Computed values

ωB97M-V//ωB97X-D3(BJ) gives the gas-phase protolysis B(CH3)(NH2)2 + NH3 → B(NH2)3 + CH4 (remark: this method missed its lab check on activation energies) a H(TS) − H(separated reactants) at 298 K on the singlet (S = 0) surface of 203.6 kJ mol⁻¹. PBE0-D3(BJ)//ωB97X-D3(BJ) predicts that the protonolysis reaction Mo(CH₃O)Cl₃(g) + CH₃OH(g) → Mo(CH₃O)₂Cl₂(g) + HCl(g) (remark: the same calculation in ωB97M-V missed its lab check on activation energies; the saddle lies below the separated products) has an activation enthalpy ΔH‡ at 298 K for the triplet pathway from isolated reactants of -18.2 kJ mol⁻¹. ωB97M-V//ωB97X-D3(BJ) gives the gas-phase ligand exchange Ti(CH3CH(CH3)O)4 + Si2H6 → TiH(CH3CH(CH3)O)3 + CH3CH(CH3)OSiH2SiH3 (remark: not checked against measurements; the saddle lies below the separated products) a H(TS) − H(separated reactants) at 298 K on the singlet (S = 0) surface of 41.9 kJ mol⁻¹. PW6B95-D3(BJ)//ωB97X-D3(BJ) predicts that the gas-phase oxidative addition Ir(acac)(cod) + CH4 → IrH(acac)(CH3)(cod) (acac: acetylacetonate, cod: 1,5-cyclooctadiene) (remark: the same calculation in ωB97M-V missed its lab check on activation energies) has a H(TS) − H(separated reactants) at 298 K on the singlet (S = 0) surface of 140.6 kJ mol⁻¹. r²SCAN-D4//ωB97X-D3(BJ) gives the protonolysis reaction Ni(CH₂CHCH₂)₂(g) + HBr(g) → Ni(CH₂CHCH₂)Br(g) + CH₃CHCH₂(g) (remark: the same calculation in ωB97M-V missed its lab check on activation energies) a H(TS) − H(separated reactants) at 298 K on the singlet (S = 0) surface of -6.0 kJ mol⁻¹. CCSD(T)//ωB97X-D3(BJ) predicts that InF₃ + SiH₂Cl₂ → In(SiHCl₂)F₂ + HF (silylation, gas phase) (remark: not checked against measurements; its basis overbinds saddles with such heavy atoms, so the barrier is probably too low) has a H(TS) − H(separated reactants) at 298 K on the singlet (S = 0) surface of 89.5 kJ mol⁻¹. PW6B95-D3(BJ)//ωB97X-D3(BJ) gives the vapor-phase protolysis WO₂Cl₂ + (CH₃)₂NNH₂ -> WO₂(CH₃N(CH₃)NH)Cl + HCl (remark: the same calculation in ωB97M-V missed its lab check on activation energies) a H(TS) − H(separated reactants) at 298 K on the singlet (S = 0) surface of 9.4 kJ mol⁻¹. PW6B95-D3(BJ)//ωB97X-D3(BJ) predicts that the gas-phase protolysis SiH(CH3)3 + CH3SH → SiH(CH3)2(SCH3) + CH4 (remark: the same calculation in ωB97M-V missed its lab check on activation energies) has a H(TS) − H(separated reactants) at 298 K on the singlet (S = 0) surface of 208.0 kJ mol⁻¹. CCSD(T)//ωB97X-D3(BJ) predicts that the exchange reaction WH₃(O)Cl(g) + SiH₄(g) → WH₄(O)(g) + SiH₃Cl(g) (remark: not checked against measurements; the saddle lies below the separated products; its basis overbinds saddles with such heavy atoms, so the barrier is probably too low) has a H(TS) − H(separated reactants) at 298 K on the singlet (S = 0) surface of 72.6 kJ mol⁻¹. PBE0-D3(BJ)//ωB97X-D3(BJ) gives the gas-phase abstraction ScCp2Cl + SiCl3 → ScCp2 + SiCl4 (remark: the same calculation in ωB97M-V missed its lab check on activation energies; the saddle lies below the separated products) a 298 K activation enthalpy for the doublet channel measured from the separated-reactant asymptote of -60.1 kJ mol⁻¹. r²SCAN-D4//ωB97X-D3(BJ) predicts that the gas-phase protolysis Pt(CH3)2(cod) + (CH3)2NNH2 → Pt(CH3N(CH3)NH)(CH3)(cod) + CH4 (cod: 1,5-cyclooctadiene) (remark: the same calculation in ωB97M-V missed its lab check on activation energies) has a H(TS) − H(separated reactants) at 298 K on the singlet (S = 0) surface of 119.9 kJ mol⁻¹. CCSD(T)//ωB97X-D3(BJ) gives the gas-phase insertion RhH(CO)4 + GeH2 → Rh(GeH3)(CO)4 (remark: the same calculation in ωB97M-V missed its lab check on activation energies; a lower saddle may exist; its basis overbinds saddles with such heavy atoms, so the barrier is probably too low) a H(TS) − H(separated reactants) at 298 K on the singlet (S = 0) surface of -50.6 kJ mol⁻¹.